ordered Ta0.5Nb0.5O2 (#88) by an optimally tuned hybrid (PBE-based) => tuned percentage of short-range HF exchange 14.7 %, Wannier function spread (tuning orbital) 4.83 Å²
Na3BiO4 (#13) by an optimally tuned hybrid (PBE-based) => tuned percentage of short-range HF exchange 23.8 %, Wannier function spread (tuning orbital) 0.92 Å²
YScSi2O7 (#5) by an optimally tuned hybrid (PBE-based) => tuned percentage of short-range HF exchange 32.7 %, Wannier function spread (tuning orbital) 0.92 Å²
orthorhombic BiSbSe3 (#62) by an optimally tuned hybrid (PBE-based) => tuned percentage of short-range HF exchange 22.2 %, Wannier function spread (tuning orbital) 3.76 Å²
stannite Cu2ZnGeS4 (I-42m) by an optimally tuned hybrid (PBE-based) => tuned percentage of short-range HF exchange 25.3 %, Wannier function spread (tuning orbital) 0.80 Å²
BiScTe3 (#160) by an optimally tuned hybrid (PBE-based) => tuned percentage of short-range HF exchange 30.6 %, Wannier function spread (tuning orbital) 3.81 Å²
W3TeO12 (#1) by an optimally tuned hybrid (PBE-based) => tuned percentage of short-range HF exchange 23.2 %, Wannier function spread (tuning orbital) 1.04 Å²
BaBi2F8 (#12) by an optimally tuned hybrid (PBE-based) => tuned percentage of short-range HF exchange 36.5 %, Wannier function spread (tuning orbital) 0.70 Å²
Cu2HfSe3 (#12) by an optimally tuned hybrid (PBE-based) => tuned percentage of short-range HF exchange 31.2 %, Wannier function spread (tuning orbital) 2.50 Å²
chalcopyrite-type ZnGeP2 by an optimally tuned hybrid (PBE-based) => tuned percentage of short-range HF exchange 21.5 %, Wannier function spread (tuning orbital) 3.05 Å²
ZnGeO3 ilmenite by an optimally tuned hybrid (PBE-based) => tuned percentage of short-range HF exchange 25.7 %, Wannier function spread (tuning orbital) 0.90 Å²
MgIn2GeO6 (#146) by an optimally tuned hybrid (PBE-based) => tuned percentage of short-range HF exchange 25.1 %, Wannier function spread (tuning orbital) 1.22 Å²
AgZn2GaSe4 (#121) by an optimally tuned hybrid (PBE-based) => tuned percentage of short-range HF exchange 32.7 %, Wannier function spread (tuning orbital) 2.47 Å²
CsYF4 (#63) by an optimally tuned hybrid (PBE-based) => tuned percentage of short-range HF exchange 43.6 %, Wannier function spread (tuning orbital) 0.64 Å²
K2AgP (Cmcm) by an optimally tuned hybrid (PBE-based) => tuned percentage of short-range HF exchange 23.1 %, Wannier function spread (tuning orbital) 3.85 Å²
BaCuScS3 (#63) by an optimally tuned hybrid (PBE-based) => tuned percentage of short-range HF exchange 29.9 %, Wannier function spread (tuning orbital) 2.45 Å²